R3m InGaZnO₄ with H substituted for 1.56% of the O atoms (7.7×10²⁰ cm⁻³) (crystal with Ga and Zn in separate layers, periodic array of neutral dopants, site beside 1 Ga and 3 Zn, at the undoped r2SCAN lattice, site symmetry 3m) was studied in r2SCAN meta-GGA (remark: not checked against measurements), where its average H nearest-neighbor distance equals 2.099 Å, its shortest distance from H to an atom in its first coordination shell equals 1.903 Å, its maximum nearest-neighbour distance of H equals 2.686 Å, its deviation of the hydrogen position from the ideal site equals 0.39 Å and its mean nearest-neighbour distance at the substitution site in the pristine host equals 1.988 Å.